{"formula": "single N-for-O substitution in an amorphous oxide with cation composition In:Ga:Zn = 3:1:1", "case": "at an O site originally bonded to In at 2.10 Å, In at 2.18 Å, In at 2.23 Å, In at 2.40 Å", "xc": "HISS", "remark": "a learned potential made the glass; not checked against measurements, and a related check on crystals missed; a single hole may be bound too weakly; one site in one model", "transition level below conduction band (+1/0) [eV]": 1.78, "transition level below conduction band (0/-1) [eV]": 1.40, "transition level above valence band (+1/0) [eV]": 1.45, "transition level above valence band (0/-1) [eV]": 1.82}
{"formula": "an interstitial O2 molecule in amorphous InGaZnO4 (cooled at 3 K/ps)", "case": "at a site beside a void where it rests at charge 0 as a triplet O2 molecule, with O bonded to Zn at 2.43 Å, and O bonded to no metal", "xc": "HSE06", "remark": "a learned potential made the glass; not checked against measurements, and a related check on crystals missed; one site in one model; includes a lasting rearrangement of the glass", "transition level below conduction band (0/-2) [eV]": 0.66, "transition level below conduction band (0/-1) [eV]": 0.74}
{"formula": "interstitial hydrogen in amorphous indium zinc oxide (In:Zn = 1:5)", "case": "mean over sites", "xc": "DD-PBE0", "remark": "a learned potential made the glass; not checked against measurements", "transition level below conduction band (+1/-1, counting only the hydride at -1) [eV]": -0.66}
{"formula": "peroxide O-O bond arising from self-trapping of holes (net charge +2) in amorphous In-Ga-Zn-O with [In]:[Ga]:[Zn] = 1:3:6", "case": "mean over sites at the top of the valence band", "xc": "DD-PBE0", "remark": "a learned potential made the glass; not checked against measurements, and a related check on crystals missed", "transition level below conduction band (+2/0) [eV]": 2.45, "transition level above valence band (+2/0) [eV]": 1.24}
{"formula": "amorphous indium gallium oxide (1:2 In:Ga) with one O replaced by Cl", "case": "mean over sites", "xc": "HSE06 (relaxed in HSE06)", "remark": "a learned potential made the glass; not checked against measurements; some of its traps are shallow in r2SCAN, and may ionise in a larger cell", "transition level below conduction band (+1/-1) [eV]": -0.53}
{"formula": "amorphous gallium zinc oxide (1:2 Ga:Zn) with one O replaced by N", "case": "at an O site originally bonded to Ga at 1.86 Å, Ga at 1.87 Å, Zn at 2.00 Å", "xc": "r2SCAN", "remark": "a learned potential made the glass; not checked against measurements, and a related check on crystals missed; a single hole may be bound too weakly; one site in one model", "transition level below conduction band (+1/0) [eV]": 1.10, "transition level below conduction band (0/-1) [eV]": 0.87, "transition level above valence band (+1/0) [eV]": 0.44, "transition level above valence band (0/-1) [eV]": 0.67}
{"formula": "amorphous Ga2O3 with an O vacancy", "case": "mean over 26 sites with 3 Ga around the O site", "xc": "HSE06", "remark": "a learned potential made the glass; not checked against measurements; the RPA puts such levels lower in energy", "transition level below conduction band (+2/0) [eV]": 0.59, "transition level below conduction band (+2/0, after any downhill hop at each charge) [eV]": 0.34}
{"formula": "oxygen interstitial (O_i) in a-In-Ga-Zn-O with In:Ga:Zn = 1:3:2", "case": "at a site where it rests at charge 0 as a peroxide ion, with O bonded to Ga at 1.87 Å, Zn at 2.03 Å, and O bonded to Zn at 2.13 Å, In at 2.20 Å", "xc": "DD-PBE0", "remark": "a learned potential made the glass; not checked against measurements, and a related check on crystals missed; a single hole may be bound too weakly; one site in one model", "transition level below conduction band (-1/-2) [eV]": 1.96, "transition level above valence band (-1/-2) [eV]": 2.00}
{"formula": "holes self-trapped as a peroxide in the +2 charge state in amorphous indium gallium oxide (In:Ga atomic ratio 2:1)", "case": "on atoms within a few Å of an O site at the top of the valence band, originally bonded to Ga at 1.81 Å, In at 2.08 Å, In at 2.14 Å", "xc": "HISS", "remark": "a learned potential made the glass; not checked against measurements, and a related check on crystals missed; one site in one model", "transition level below conduction band (+2/0) [eV]": 1.62, "transition level above valence band (+2/0) [eV]": 1.68}
{"formula": "an interstitial O2 molecule in amorphous In-Ga-Zn oxide (In:Ga:Zn = 1:1:2)", "case": "at a site beside a void where it rests at charge 0 as a triplet O2 molecule, with O bonded to no metal, and O bonded to no metal", "xc": "DD-PBE0", "remark": "a learned potential made the glass; not checked against measurements, and a related check on crystals missed; one site in one model", "transition level below conduction band (0/-1) [eV]": 1.06}
{"formula": "interstitial O in amorphous In-Ga-Zn oxide (In:Ga:Zn = 2:1:2)", "case": "at a site where it rests at charge 0 as a peroxide ion, with O bonded to Ga at 1.98 Å, In at 2.24 Å, and O bonded to Zn at 1.95 Å, Zn at 1.99 Å", "xc": "DD-PBE0", "remark": "a learned potential made the glass; not checked against measurements, and a related check on crystals missed; one site in one model", "transition level below conduction band (0/-2) [eV]": 1.20, "transition level above valence band (0/-2) [eV]": 1.87}
{"formula": "amorphous indium gallium oxide (3:1 In:Ga) with one O replaced by Cl", "case": "at an O site originally bonded to Ga at 1.84 Å, Ga at 1.98 Å, In at 2.24 Å, In at 2.43 Å", "xc": "HSE06", "remark": "a learned potential made the glass; not checked against measurements; one site in one model; includes a lasting rearrangement of the glass", "transition level below conduction band (+1/-1) [eV]": -0.50}
{"formula": "hydrogen interstitial (H_i) in a-In-Ga-Zn-O with In:Ga:Zn = 2:1:3", "case": "162-atom sample no. 5", "xc": "r2SCAN", "remark": "a learned potential made the glass; not checked against measurements; the RPA puts such levels lower in energy", "transition level below conduction band (+1/-1, between each charge's most stable site, counting only the hydride at -1) [eV]": -1.10}
{"formula": "molecular O2 interstitial defect in amorphous InZnO (In/Zn = 1/1)", "case": "at a site beside a void where it rests at charge 0 as a triplet O2 molecule, with O bonded to Zn at 2.39 Å, and O bonded to Zn at 2.46 Å", "xc": "DD-PBE0", "remark": "a learned potential made the glass; not checked against measurements, and a related check on crystals missed; one site in one model", "transition level below conduction band (0/-1) [eV]": 0.93}
{"formula": "interstitial H in amorphous In-Ga-Zn oxide (In:Ga:Zn = 5:1:6)", "case": "mean over samples", "xc": "r2SCAN", "remark": "a learned potential made the glass; not checked against measurements; the RPA puts such levels lower in energy; some of its traps are shallow in r2SCAN, and may ionise in a larger cell", "transition level below conduction band (+1/-1, between each charge's most stable site) [eV]": -0.83}
{"formula": "interstitial hydrogen in amorphous gallium zinc oxide (Ga:Zn = 1:5)", "case": "150-atom sample no. 5", "xc": "r2SCAN", "remark": "a learned potential made the glass; not checked against measurements; the RPA puts such levels lower in energy; the trap may ionise in a larger cell", "transition level below conduction band (+1/-1, between each charge's most stable site) [eV]": -0.58}
{"formula": "interstitial hydrogen in amorphous indium zinc oxide (In:Zn = 5:1)", "case": "mean over samples", "xc": "r2SCAN", "remark": "a learned potential made the glass; not checked against measurements; the RPA puts such levels lower in energy; some of its traps are shallow in r2SCAN, and may ionise in a larger cell", "transition level below conduction band (+1/-1, between each charge's most stable site) [eV]": -1.02}
{"formula": "hydrogen interstitial (H_i) in a-In-Ga-Zn-O with In:Ga:Zn = 3:2:1", "case": "174-atom sample no. 6", "xc": "r2SCAN", "remark": "a learned potential made the glass; not checked against measurements; the RPA puts such levels lower in energy", "transition level below conduction band (+1/-1, between each charge's most stable site, counting only the hydride at -1) [eV]": -1.10}
{"formula": "single N-for-O substitution in an amorphous oxide with cation composition In:Ga:Zn = 2:2:1", "case": "at an O site originally bonded to Ga at 1.86 Å, Ga at 1.92 Å, In at 2.17 Å", "xc": "DD-PBE0", "remark": "a learned potential made the glass; not checked against measurements, and a related check on crystals missed; one site in one model", "transition level below conduction band (+1/-1) [eV]": 1.53, "transition level above valence band (+1/-1) [eV]": 1.91}
{"formula": "substitutional N at the O site in amorphous In2O3", "case": "at an O site originally bonded to In at 2.04 Å, In at 2.05 Å, In at 2.10 Å", "xc": "DD-PBE0", "remark": "a learned potential made the glass; not checked against measurements, and a related check on crystals missed; a single hole may be bound too weakly; one site in one model; may include the glass's own relaxation", "transition level below conduction band (+1/0) [eV]": 0.06, "transition level below conduction band (0/-1) [eV]": 0.65, "transition level above valence band (+1/0) [eV]": 2.69, "transition level above valence band (0/-1) [eV]": 2.10}
{"formula": "oxygen vacancy in amorphous indium–gallium–zinc oxide (In:Ga:Zn atomic ratio 4:1:1)", "case": "174-atom sample no. 2", "xc": "HSE06", "remark": "a learned potential made the glass; not checked against measurements; the RPA puts such levels lower in energy; corrected for the glass's own relaxation", "transition level below conduction band (+2/0, between each charge's most stable site) [eV]": -0.35}
{"formula": "an interstitial O2 molecule in amorphous In-Ga-Zn oxide (In:Ga:Zn = 3:1:2)", "case": "mean over sites beside voids", "xc": "r2SCAN", "remark": "a learned potential made the glass; not checked against measurements, and a related check on crystals missed", "transition level below conduction band (0/-2) [eV]": 0.26, "transition level below conduction band (0/-1) [eV]": 0.32, "transition level below conduction band (-1/-2) [eV]": 0.15}
{"formula": "self-trapped holes (a peroxide at charge +2) in amorphous In-Ga-Zn oxide (In:Ga:Zn = 1:4:1)", "case": "on atoms within a few Å of an O site at the top of the valence band, originally bonded to Ga at 1.83 Å, Ga at 1.84 Å, Zn at 1.96 Å", "xc": "HISS", "remark": "a learned potential made the glass; not checked against measurements, and a related check on crystals missed; one site in one model", "transition level below conduction band (+2/0) [eV]": 2.31, "transition level above valence band (+2/0) [eV]": 1.59}
{"formula": "interstitial oxygen in amorphous indium gallium oxide (In:Ga = 1:1)", "case": "at a site where it rests at charge 0 as a peroxide ion, with O bonded to Ga at 2.00 Å, In at 2.16 Å, and O bonded to In at 2.22 Å, In at 2.34 Å, In at 2.53 Å", "xc": "HSE06 (relaxed in HSE06)", "remark": "a learned potential made the glass; not checked against measurements, and a related check on crystals missed; one site in one model", "transition level below conduction band (0/-1) [eV]": 0.50, "transition level below conduction band (-1/-2) [eV]": 1.36, "transition level above valence band (0/-2) [eV]": 1.90, "transition level above valence band (0/-1) [eV]": 2.33, "transition level above valence band (-1/-2) [eV]": 1.47}